We ran WC on CaCoNi3O8 (#166) and found that its total magnetic moment per atom is 0.07 μ_B/atom.